Calculated properties

According to r2SCAN meta-GGA, an O atom (bonded to 2 Ga and 1 Zn; 3.53 Å from the defect) at interstitial H (charge +1; as a hydroxyl; nearest metals Ga at 2.5 Å, Zn at 2.6 Å, Zn at 2.6 Å, Zn at 2.7 Å and Zn at 2.7 Å) in amorphous multicomponent oxide with In, Ga and Zn cations in a mole ratio of 1:3:2 (remark: not checked against measurements; a learned potential made the glass; without the cell's charged background, about 0.2 eV higher per unit of positive charge; with the core hole its sign may differ) has a ΔEB(O 1s, initial state) with respect to the pristine-film O average of 0.11 eV and a ΔEB(O 1s, initial state) with respect to the same site in the defect-free cell of 0.23 eV.
According to r2SCAN+rVV10//rev-vdW-DF2, HCOOH on Cp-precovered Ru(0001) (1.9 Cp/nm²) (supercell area of 1.59 nm²) (remark: the same calculation in rev-vdW-DF2 missed its lab check on clean surfaces; the clean surface's cell may differ in width) has a shift in adsorption energy vs. the clean surface (positive if weaker) of 0.11 eV.